GeBi<sub>2</sub>Te<sub>4</sub>/WSi<sub>2</sub>N<sub>4</sub> vdW heterojunction by HSE06 with a spin-orbit shift → computed E<sub>g</sub>(bottom layer) 2.730 eV, computed E<sub>g</sub>(top layer) 0.532 eV
HfRhAs [Pnma] by DFT-r2SCAN → rhodium electric field gradient (V<sub>zz</sub>) 1.04 ×10²¹ V/m², asymmetry parameter η of the Rh EFG tensor 0.11
Co<sub>2</sub>N [Pnnm, orthorhombic] by r2SCAN + spin-orbit coupling → magnetic anisotropy constant K 0.71 MJ/m³, magnetocrystalline anisotropy (MCA) 0.061 meV per magnetic atom
Ag<sub>2</sub>Sc<sub>2</sub>La [P4/mbm, tetragonal] by DFT-r2SCAN → lanthanum electric field gradient (V<sub>zz</sub>) 15.1 ×10²¹ V/m², magnitude of e²qQ/h at the La site 75.2 MHz, highest ν<sub>NQR</sub>(La) 16.1 MHz, scandium electric field gradient (V<sub>zz</sub>) -2.52 ×10²¹ V/m²
AgBa<sub>6</sub>P<sub>2</sub> [P-31m, trigonal] by r2SCAN+rVV10 → asymmetry parameter η of the Ba EFG tensor 0.42, silver electric field gradient (V<sub>zz</sub>) 1.28 ×10²¹ V/m², asymmetry parameter η of the Ag EFG tensor 0.00
amorphous Ti0.8Zr0.2O2 on Si3Ge by r2SCAN with hybrid band edges (remark: a learned potential made the glass; this method failed its lab check) → conduction band offset (insulator minus the semiconductor) 0.306 eV
PtAuSbO6 [C2/c] by DFT-r2SCAN → computed bandgap energy 0.29 eV
NbNiAu [P-6m2], 197Au Mössbauer spectrum by DFT-r2SCAN → Mössbauer quadrupole splitting of gold 1.60 mm/s, gold electric field gradient (V<sub>zz</sub>) 15.1 ×10²¹ V/m², asymmetry parameter η of the Au EFG tensor 0.00
V2O5 [C2/m], S on O's site, site 4i at 0.15 0 0.48, in equilibrium with the phases into which the crystal would decompose by r2SCAN+rVV10 with HSE06 band edges (remark: further charges may be stable) → formation energy at the VBM for charge state +2 -0.22 eV
InPtRh<sub>2</sub>B [P4/mmm, tetragonal] by DFT-r2SCAN → asymmetry parameter η of the Rh EFG tensor 0.28, platinum electric field gradient (V<sub>zz</sub>) -18.8 ×10²¹ V/m², asymmetry parameter η of the Pt EFG tensor 0.00
(Ni<sub>0.375</sub>Mg<sub>0.625</sub>)<sub>2</sub>V<sub>2</sub>O<sub>7</sub> [P2<sub>1</sub>/c, monoclinic], random-alloy phase by r2SCAN+U → ΔE<sub>mix</sub> 0.1 meV atom⁻¹, interaction parameter of mixing Ω<sub>mix</sub> 0.002 eV per shared site, spin magnetisation per atom 0.00 μ_B/atom
Sn<sub>4</sub>Ir<sub>2</sub>Ba<sub>3</sub> [C2/m, monoclinic], Mössbauer signal from 193Ir nuclei by DFT-r2SCAN → Mössbauer quadrupole splitting of iridium 1.68 mm/s, iridium electric field gradient (V<sub>zz</sub>) 10.9 ×10²¹ V/m², asymmetry parameter η of the Ir EFG tensor 0.05